Simulation summary

Task: estimate the revPBE result for SnIn [#12] (lattice fixed to that of AgIn).
Answer: lowest zone-centre optic mode frequency (negative when imaginary) 70.59 cm⁻¹

Q: What does vdW-DF-C09 give for RuO<sub>4</sub> [#15] (under 4 GPa)?
A: The average volume per atom is 12.4 Å³ per atom.

Task: estimate the PET-OMat-S (machine-learned potential) result for CaMn2Sb2 [P-3m1].
Answer: lowest zone-centre optic mode frequency (negative when imaginary) 47.87 cm⁻¹

Task: estimate the DFT (PBEsol) result for In<sub>2</sub>GaN<sub>2</sub>As [#156].
Answer: E<sub>form</sub> 0.05 eV/atom

Task: estimate the PET-MAD-S 1.6 (machine-learned potential) result for InAl<sub>2</sub>As<sub>3</sub> [#156].
Answer: average volume per atom 24.7 Å³ per atom

Q: What does DFT (PBEsol) give for Pb<sub>2</sub>FeNbO<sub>6</sub> [#123] (+1.6% equibiaxial strain in (001)) (remark: doubtful)?
A: The E(ε) − E(0) is 5.123 meV/atom and the ⟨σ<sub>∥</sub>⟩ (tension positive) is 4.483 GPa.

Q: What does DFT (PBEsol) give for YNb [#221]?
A: The Fermi-surface average of v<sub>F</sub> is 3.650 10⁵ m/s and the energy difference ΔE with respect to the P-6m2 phase is 101.4 meV/atom.

Task: estimate the MACE-MPA-0 (machine-learned potential) result for Sc<sub>2</sub>InAlO<sub>6</sub> [#146] (remark: without LO-TO splitting).
Answer: highest Γ-point phonon frequency 631 cm⁻¹

Task: estimate the rev-vdW-DF2 result for FeSe [P4/nmm] (+1.5% uniaxial strain along [110]) (remark: doubtful; without LO-TO splitting).
Answer: highest Γ-point phonon frequency 334 cm⁻¹

Task: estimate the r2SCAN meta-GGA result for HfTi2NiSi4 [Pm] (+1.5% biaxial strain in the (100) plane, other dimensions held).
Answer: density of states within about 0.2 eV of the Fermi energy 0.550 states/eV per atom and ⟨σ<sub>∥</sub>⟩ (tension positive) 4.272 GPa

Q: What does SCAN give for HfSn<sub>3</sub>O<sub>8</sub> [#65] (under 1.5 GPa)?
A: The directionally averaged hole effective mass (harmonic mean) is 0.983 m₀.

Task: estimate the PW91 result for VTaO<sub>4</sub> [#115].
Answer: maximum local spin moment 1.789 Bohr magnetons

Q: What does PBE+D3(BJ) give for Bi<sub>4</sub>SeTe<sub>5</sub> [#8] (remark: doubtful)?
A: The density of states within about 0.2 eV of the Fermi energy is 0.042 states/eV per atom.

Task: estimate the DFT (PBEsol) result for ferroelectric LiNbO3 [R3c] (+3% biaxial strain in the (11-20) plane) (remark: doubtful).
Answer: directionally averaged hole effective mass (harmonic mean) 2.130 m₀

Task: estimate the DFT (PBE) result for a two-dimensional (2D) nanosheet of PbSnCl<sub>4</sub> (uniaxially strained by +4% along a shortest lattice vector, transverse dimensions unchanged).
Answer: theoretical bandgap 2.39 eV

Q: What does DFT (PBE) give for TiPb<sub>2</sub>TaO<sub>6</sub> [#123] (under 12 GPa)?
A: The net magnetization is 0.01 μB per atom.

Task: estimate the r2SCAN meta-GGA result for delta-MoN [#186] (uniaxial strain ∥ [0001]: +3.6%).
Answer: density of states within about 0.4 eV of the Fermi energy 0.423 states/eV per atom

Task: estimate the DFT (PBE) result for Sn<sub>2</sub>SSe [#123] (under uniaxial strain of +1.6% in the [100] direction, other dimensions fixed).
Answer: average distance from each atom to its closest neighbor 2.979 Å, smallest first-neighbour distance of tin 2.979 Å and longest center-to-vertex distance in the Sn coordination polyhedron 3.001 Å

Task: estimate the PET-OMAD-S+D3(BJ) (machine-learned potential) result for nantokite (CuCl) (uniaxial strain ∥ [110]: +3%).
Answer: lowest zone-centre optic mode frequency (negative when imaginary) 176.6 cm⁻¹

Task: estimate the MACE-MPA-0 (machine-learned potential) result for LuAl<sub>3</sub>O<sub>6</sub> [#146].
Answer: bulk elastic modulus 192 GPa

Task: estimate the PET-MAD-S 1.6 (machine-learned potential) result for In<sub>4</sub>Te<sub>2</sub>SeS [#119] (remark: without LO-TO splitting).
Answer: highest Γ-point phonon frequency 168 cm⁻¹

Task: estimate the optB88-vdW result for NbPCl [#156].
Answer: average volume per atom 20.1 Å³ per atom

Task: estimate the BLYP result for HfTaNbTiO<sub>8</sub> [#35].
Answer: theoretical bandgap 0.00 eV

Task: estimate the DFT (PBE) result for Ca3HfCAs2 [P-6m2] (remark: doubtful).
Answer: density of states within about 0.2 eV of the Fermi energy 0.353 states/eV per atom

Task: estimate the DFT (PBE) result for Zr<sub>3</sub>Si<sub>3</sub>N<sub>8</sub> [#174].
Answer: E<sub>form</sub> -1.09 eV/atom

Q: What does PBE+D3(BJ) give for Ta3NbS7Se [P3m1]?
A: The bulk elastic modulus is 55 GPa.

Task: estimate the DFT (PBE) result for Y<sub>5</sub>Fe<sub>2</sub>Co<sub>3</sub>Ge [#63].
Answer: E<sub>form</sub> -0.26 eV/atom

Task: estimate the rev-vdW-DF2 result for Re<sub>2</sub>Mo<sub>2</sub>SSe<sub>7</sub> [#156].
Answer: density of states within about 0.4 eV of the Fermi energy 0.476 states/eV per atom

Q: What does vdW-DF2 give for Hg<sub>2</sub>SO<sub>4</sub> [#13]?
A: The directionally averaged hole effective mass (harmonic mean) is 0.470 m₀.

Task: estimate the DFT (PBEsol) result for NiCu<sub>2</sub>Zn [#123] (under 4 GPa).
Answer: density of states within about 0.2 eV of the Fermi energy 0.281 states/eV per atom and Fermi-surface average of v<sub>F</sub> 6.348 10⁵ m/s

Task: estimate the DFT (PBE) result for L12 ScAl<sub>3</sub>.
Answer: average volume per atom 17.3 Å³ per atom

Q: What does PET-OMat-S (machine-learned potential) give for Sn5Si3 [P-43m] (remark: without LO-TO splitting)?
A: The highest Γ-point phonon frequency is 317 cm⁻¹.